DFT results

formula & space group & system & theory & remark & result \\
\hline
Be2Si2As3P & Pm & - & r2SCAN meta-GGA & - & atomic volume 18.5 Å³/atom \\
Pd3Ni & - & (0001) film, about 9 Å thick, with Pt for the outermost Pd & r2SCAN meta-GGA & - & work function 5.49 eV \\
Rb$_{2}$Cu$_{2}$TiTe$_{4}$ & C222 & Mn$_{\mathrm{Cu}}$ (site 2 of 2), site fraction 1/8 & HSE06 hybrid DFT & doubtful: it includes the strain energy of another functional's geometry & substitution energy -0.04 eV \\
MgHf$_{2}$C & R$\bar{3}$m & N$_{\mathrm{C}}$, site fraction 1/13 & HSE06 hybrid DFT & - & near-Fermi-level density of states (DOS, window half-width ≈ 0.4 eV) 0.351 states/eV per atom \\
Hf$_{3}$NbAl$_{2}$C$_{2}$ & P3m1 & - & MACE-MPA-0 (machine-learned potential) & without LO-TO splitting & ω$_{max}$(Γ) 500 1/cm \\
La$_{5}$As$_{4}$Sb & Immm & Te$_{\mathrm{As}}$ (site 1 of 2), site fraction 1/12 & r2SCAN+SOC & - & near-Fermi-level density of states (DOS, window half-width ≈ 0.4 eV) 0.145 states/eV per atom \\
Sn$_{6}$SiGe$_{3}$ & Imm2 & - & PET-OMAD-S (machine-learned potential) & - & Hill shear modulus 22.04 GPa; Young's modulus E in the Hill approximation 57.38 GPa; maximum phonon frequency at Γ (simulation cell) 343.6 1/cm; enthalpy of mixing ΔH$_{mix}$ from the Imm2 end members Sn$_{3}$Si$_{2}$ and Sn$_{3}$Ge$_{2}$ -3.655 meV atom⁻¹; Poisson's ratio from the Hill-averaged bulk and shear moduli 0.302; estimated Vickers hardness (empirical correlation) 3.328 GPa \\
Nb$_{2}$Ru$_{3}$In & P4/mmm & (110) surface, 9.0 Å thick film & DFT (PBEsol) & - & E$_{surf}$ 1.94 J/m2 \\
CuZn2P2O8 & P-1 & (001) surface, 18.4 Å film & HSE06 hybrid DFT & - & total magnetic moment per atom 0.08 μB/atom \\
Ba4PdZn3 & Pmm2 & neutral Pd vacancy, 32-atom cell & HSE06 hybrid DFT & - & near-Fermi-level density of states (DOS, window half-width ≈ 0.4 eV) 0.750 states/eV per atom \\
MoCoNi$_{2}$ & I4/mmm & - & HSE06 hybrid DFT & - & calculated band gap E$_{g}$ 0.00 eV \\
Mg2Ge & P-62m & (10-10) surface, 18.5 Å film & r2SCAN meta-GGA & - & work function 3.65 eV \\
Pt$_{2}$Pd$_{7}$ & P$\bar{3}$1m & (11$\bar{2}$0) surface, 9.5 Å thick film & DFT (PBEsol) & - & near-Fermi-level density of states (DOS, window half-width ≈ 0.2 eV) 1.974 states/eV per atom \\
NiAu$_{2}$In & I4/mmm & (100) surface, 6.1 Å thick film & HSE06 hybrid DFT & doubtful: it includes the strain energy of another functional's geometry & E$_{surf}$ 1.06 J/m2 \\
Mg$_{2}$Nb$_{2}$O$_{7}$ & C2/m & (010) surface, 8.7 Å thick film & HSE06 hybrid DFT & - & electron affinity 2.76 eV \\
AgCN$_{4}$H$_{4}$ & P$\bar{1}$ & Pt$_{\mathrm{Ag}}$, site fraction 1/4 & DD-r2SCANH & doubtful & calculated max. energy gap near E$_{F}$ 3.027 eV \\
LiSnBr$_{3}$ & - & neutral V$_{\mathrm{Sn}}$ in a sheet, 20-atom supercell & DFT-LDA & - & calculated max. energy gap near E$_{F}$ 1.490 eV; calculated HOMO-LUMO energy gap ΔE$_{HL}$ 0.735 eV \\
SrCaSi & F$\bar{4}$3m & (110) surface, 12.9 Å thick film & HSE12s & - & ionization potential (IP) 3.28 eV \\
Ca$_{5}$AuZn$_{4}$ & P4/mmm & (110) surface, 5.1 Å thick film & SG4 & - & work function 2.75 eV \\
V$_{5}$RuSi$_{2}$ & P$\bar{4}$m2 & - & HSE06 hybrid DFT & - & near-Fermi-level density of states (DOS, window half-width ≈ 0.4 eV) 0.380 states/eV per atom \\
Ta$_{3}$NbNi$_{16}$Al$_{4}$ & P$\bar{4}$3m & - & PET-OMat-S (machine-learned potential) & - & formation energy from the elements -0.33 eV/atom \\
Cd$_{2}$SeTe & Cm & (010) surface, 8.9 Å thick film & HISS & - & electron affinity 3.74 eV \\
MoPt2-type WPt$_{2}$ & - & Ca$_{\mathrm{Pt}}$, 10% Ca doping & r2SCAN meta-GGA & - & near-Fermi-level density of states (DOS, window half-width ≈ 0.4 eV) 0.610 states/eV per atom \\
stannite copper cadmium germanium sulfide & - & (100) surface, 10.9 Å thick film & HSE06 hybrid DFT & - & electron affinity 4.90 eV \\